Computed values

formula, system, method, result
BN, "N recoil, hexagonal BN structure, bonded to 3 B, 192-atom cell at 0 K, at r2SCAN+rVV10's lattice, kicked about 3° off [-1010], 3° from pointing at a bonded neighbour, on a line that passes 0.1 Å from the B atom 1.4 Å ahead", r2SCAN molecular dynamics, peak kinetic energy of any non-PKA atom (42.8 eV recoil) 28.8 eV; peak kinetic energy of any non-PKA atom (51.4 eV recoil) 35.8 eV; peak kinetic energy of any non-PKA atom (61.6 eV recoil) 44.4 eV; peak kinetic energy of any non-PKA atom (74 eV recoil) 54.9 eV; peak kinetic energy of any non-PKA atom (81 eV recoil) 61.0 eV; peak kinetic energy of any non-PKA atom (88.7 eV recoil) 67.6 eV
tungsten selenide (WSe2), "Se recoil, 2H phase, CN = 3 (W), 150-atom supercell, T = 0 K, r2SCAN+rVV10 lattice parameters, v₀ ∥ [0.7 0.3 -1 0.48], 31° from a bond axis, miss distance 0.9 Å to the Se atom 4.6 Å ahead", r2SCAN molecular dynamics, peak kinetic energy of any non-PKA atom (6.91 eV recoil) 2.1 eV; peak kinetic energy of any non-PKA atom (11.9 eV recoil) 3.9 eV; peak kinetic energy of any non-PKA atom (20.6 eV recoil) 6.6 eV; peak kinetic energy of any non-PKA atom (24.8 eV recoil) 7.7 eV; peak kinetic energy of any non-PKA atom (29.7 eV recoil) 8.9 eV; peak kinetic energy of any non-PKA atom (35.7 eV recoil) 10.2 eV